compound & symmetry & case & experiment & functional & remark & result \\
\hline
monoclinic Si3Ge3N8 & C2 & - & - & HSE06@PBE & - & computed band gap 4.47 eV \\
tetragonal Ni2LaP2 & I4/mmm & - & - & r2SCAN meta-GGA & - & density of states within about 0.2 eV of the Fermi level 0.393 states/eV per atom \\
Li2Pt & P6/mmm & (11-20) surface, 12.5 Å film & - & DFT (PBE) & - & density of states within about 0.2 eV of the Fermi level 0.259 states/eV per atom \\
orthorhombic InCuAu & Cmcm & (001) surface plane, thickness t = 11.3 Å & - & PBE+D3(BJ) & doubtful: it includes the strain energy of another functional's geometry & surface energy 1.32 J/m² \\
tetragonal ZnNaP & P4/nmm & (100) surface plane, thickness t = 12.0 Å & - & LAK & doubtful: it includes the strain energy of another functional's geometry & surface energy 0.58 J/m² \\
fluorite-type PtAl2 & Fm-3m & neutral Al vacancy, 48-atom cell, Pt-rich & - & DFT (PBE) & - & formation energy 0.98 eV \\
trigonal B2NAs & P3m1 & - & - & GFN1-xTB (tight binding) & - & density of states within about 0.4 eV of the Fermi level 0.025 states/eV per atom; highest zone-centre vibration of the computed cell 919.0 cm⁻¹ \\
orthorhombic Cu2CoTi & Pmmm & - & - & DFT (PBE) & - & density of states within about 0.2 eV of the Fermi level 0.617 states/eV per atom; mean Fermi velocity 3.176 10⁵ m/s; spin polarisation near the Fermi level -19.23 %; largest spin moment on one atom 0.618 μB \\
chalcopyrite GaCuSe2 & I-42d & Zn substituting for Ga (ZnGa), 1-in-8 replacement & - & r2SCAN meta-GGA & doubtful: it includes the strain energy of another functional's geometry & substitution energy 0.18 eV \\
monoclinic Ag10P2S8ICl3 & Cm & - & - & HSE06@PBE & - & computed band gap 2.36 eV \\
orthorhombic ZrHf3O8 & Pmm2 & N substituting for O (NO) (site 2 of 6), x_N = 12.5% & - & DFT (PBEsol) & doubtful: the moment doesn't fit the electron count, so bands are partly filled on this k-mesh & net spin moment of the cell 0.625 μB; largest spin moment on one atom 0.315 μB \\
monoclinic NiMnCl2Br2 & C2/m & isolated sheet, number of layers: 1 & - & rVV10 & - & mean distance to the nearest neighbour 2.518 Å; height between the outermost atoms 3.164 Å; lattice constant a 3.677 Å; lattice constant b 6.365 Å \\
GeCrTe3 & - & isolated sheet & - & DFT-LDA & - & work function 4.95 eV \\
rutile HfO2 & - & (100) surface plane, thickness t = 12.1 Å & HfO2 (phase not stated): electron affinity 2.7 eV & DFT (PBEsol) & - & electron affinity 3.83 eV \\
HfSSe & P21/m & sheet, 1 layer & - & HSE06@PBE & - & electron affinity 4.67 eV \\
monoclinic ZnMgCl4 & C2/m & In substituting for Mg (InMg), biaxial ε∥ = +1.6% in (100) (parent hex. {0001}), 1/6 substitution & - & PBE+D3(BJ) & - & net spin moment of the cell 1 μB; largest spin moment on one atom 0.311 μB \\